When Bi2Sb2Se3Te3 (space group Cm) is calculated with PBE+D3(BJ), the V/N is 29.9 A^3/atom. We ran r2SCAN on a slab model of the (110) surface of AlAs (about 14 Å thick, with Sb for the outermost As) and found that its conduction band minimum below the vacuum level is 4.42 eV. When the point defect $\mathrm{Ti_{i}}^{0}$ in zinc-blende CTi (54-atom cell, Ti-rich) is calculated with PBEsol, the defect formation enthalpy ΔH$_f$ is 0.60 eV. We ran HSE06@PBE on the (110) face of vacancy-ordered double perovskite Cl$_6$Cs$_2$Sn (space group Fm$\bar{3}$m) (11.0 Å film) and found that its ionisation energy is 8.17 eV. When the point defect $\mathrm{P_{S}}$ (next to 1 Sn and 2 Zr) in a sheet of S$_6$Sn$_2$Zr (8.33% P) is calculated with r2SCAN, the conduction band minimum below the vacuum level is 5.70 eV. When the (110) surface of TiNbSi4 (space group F222) (8.3 Å film) is calculated with r2SCAN, the work function φ is 4.13 eV. We ran PBEsol on Al3InP4 (space group P-43m) and found that its bulk elastic modulus is 82 GPa. We ran PBEsol on the (111) surface of VPt3 (space group Pm-3m) (11.3 Å film) and found that its work function φ is 5.33 eV. We ran LDA on the (001) face of ordered Ge$_{0.5}$Si$_{0.5}$O$_2$ (space group P$\bar{4}$2$_1$m) (11.2 Å film) (remark: doubtful: it includes the strain energy of another functional's geometry) and found that its γ$_{surf}$ is 2.95 J/m². We ran PBEsol on ordered Mg$_{0.5}$Hg$_{0.5}$S (space group R3m) and found that its V/N is 23.9 A^3/atom. We ran MACE-MPA-0 (machine-learned potential) on GeHfO$_8$SiSn (space group C2) (remark: doubtful: the cell and its end members may not have kept one structure) and found that its E$_{mix}$ (ref. Sn$_2$GeSiO$_8$ and Hf$_2$GeSiO$_8$, both C2) is 4.897 meV per atom. We ran r2SCAN+D3(BJ) on the point defect $\mathrm{Bi_{i}}^{0}$ in BiNa (space group P4/mmm) (32-atom cell, Bi-rich) (remark: doubtful: it includes the strain energy of another functional's geometry) and found that its defect formation enthalpy ΔH$_f$ is 2.01 eV. When Sn5C4Ge (space group I-4) is calculated with PET-OMat-S+D3(BJ) (machine-learned potential), the elastic stiffness constant C$_{44}$ is 89.01 GPa and the highest phonon frequency at q = 0 for the cell used in the calculation is 590.1 cm-1. When N$_6$Ti$_5$Zr (space group C2/m) is calculated with LDA (remark: doubtful: it includes the strain energy of another functional's geometry), the enthalpy of formation is -2.23 eV/atom. When the point defect $\mathrm{v_{N}}^{0}$ (next to 1 Al, 3 Sc and 2 Y) in AlN$_4$Sc$_2$Y (space group P2/m) (32-atom cell, from the pure elements) is calculated with PET-MAD-S 1.6 (machine-learned potential), the defect formation enthalpy ΔH$_f$ is 4.08 eV. When a neutral Cu vacancy in chalcopyrite CuGaSe2 (space group I-42d) (32-atom cell) is calculated with LDA, the theoretical widest DOS gap near the Fermi level E$_F$ is 0.214 eV and the theoretical energy gap between occupied and unoccupied states is 0.000 eV. Measurements on undoped CuGaSe2 (chalcopyrite, I-42d) find a band gap of 1.7 eV (298 K). When the point defect $\mathrm{Ge_{Sb}}$ (next to 3 Al and 1 In) in ordered In$_{0.5}$Al$_{0.5}$Sb (space group R3m) (1 in 14) is calculated with PBEsol, the a-axis lattice constant is 4.439 Å, the lattice parameter c is 22.01 Å, the average distance from the impurity site to the 4 nearest atoms is 2.528 Å and the ΔV/V (per-atom volumes) is -1.744 %. We ran PBE on the (10-10) surface of Re3Co (space group P63/mmc) (9.2 Å film) (remark: doubtful: it includes the strain energy of another functional's geometry) and found that its γ$_{surf}$ is 3.14 J/m². When a nanosheet of BiBr$_4$O$_4$Sb$_3$ is calculated with r2SCAN (remark: doubtful), the conduction band minimum below the vacuum level is 4.78 eV. We ran PBE on the (11-20) surface of nickeline (NiAs) (space group P63/mmc) (11.0 Å film) and found that its γ$_{surf}$ is 0.89 J/m². When the (100) surface of FeB-type TiSi (space group Pnma) (9.7 Å film) is calculated with CHGNet 0.3.0 (machine-learned potential), the γ$_{surf}$ is 1.57 J/m². We ran MACE-MPA-0+D3(BJ) (machine-learned potential) on the (001) surface of theta-Al2O3 (space group C2/m) (16.4 Å film) and found that its γ$_{surf}$ is 1.75 J/m². In experiments on Al2O3 (phase not stated), the mean surface energy is 0.905 J/m² (face). When a sheet of W3Se5S is calculated with LDA (remark: doubtful: it includes the strain energy of another functional's geometry), the enthalpy of formation is -0.64 eV/atom. We ran LDA on ScInO3 (space group R3c) and found that its speed of sound (shear waves, polycrystal) is 3.534 km/s and its Debye temperature derived from elastic moduli is 516.4 K. When the (110) face of ordered Ta$_2$Se$_{0.5}$S$_{0.5}$ (space group P4mm) (4.7 Å film) is calculated with PBEsol, the theoretical E$_{gap}$ is 0.00 eV. When CdHg$_5$S$_5$Se (space group P3m1) is calculated with LDA (remark: doubtful: it includes the strain energy of another functional's geometry), the enthalpy of formation is -0.33 eV/atom. We ran PBE on the point defect $\mathrm{H_{i}}^{0}$ in Ga$_2$O$_3$ (space group P$\bar{1}$) (30-atom cell, Ga-rich) and found that its defect formation enthalpy ΔH$_f$ is 1.15 eV. We ran r2SCAN on the (010) face of demicheleite-(I) (BiIS) (8.4 Å film) and found that its theoretical E$_{gap}$ is 2.42 eV. When bulk BiIS (Pnma) is measured, the optical gap is 1.56 eV (light polarised E parallel to c). When a nanosheet of MoSeTe (space group C2/m) (2 layers) is calculated with LDA (remark: doubtful), the CBM effective mass is 0.60 m₀. We ran LDA on ordered Ga$_{0.5}$Al$_{0.5}$P (space group P3m1) and found that its V/N is 19.9 A^3/atom. We ran LDA on the point defect $\mathrm{He_{i}}^{0}$ in Al$_6$LuTh (space group P$\bar{6}$m2) (24-atom cell, from the pure elements) (remark: doubtful: it includes the strain energy of another functional's geometry) and found that its defect formation enthalpy ΔH$_f$ is 2.58 eV. We ran PBE on the (100) face of BiSbTe$_3$ (space group Immm) (9.1 Å film) and found that its average nearest-neighbor distance is 2.911 Å, its slab thickness d between the centres of the outermost atoms is 8.354 Å and its minimum interatomic distance is 2.772 Å.